compound; space group; case; theory; remark; result
monoclinic ZrO2; P21/c; Cu on Zr's site, in its lowest form at each charge; r²SCAN; not checked against measurements; "relaxation volume for q = -3, E_F at the VBM 9.4 Å3; Ω_rel for q = -3 with E_F at the conduction-band minimum 9.0 Å3; strain derivative of the defect formation energy, dE_f/dε, for biaxial tension in the (001) plane, q = -3, E_F at the VBM -191 meV/%; dE^f/dε under [100] uniaxial tension, charge state -3, E_F = E_V -148 meV/%"
gas-phase proton-transfer reaction WOCl4 + N2H4 → WO(NH2NH)Cl3 + HCl; -; -; r2SCAN-D4//ωB97X-D3(BJ); the same calculation in ωB97M-V missed its lab check on transition metals' reaction enthalpies; enthalpy of reaction at 298 K -26.0 kJ/mol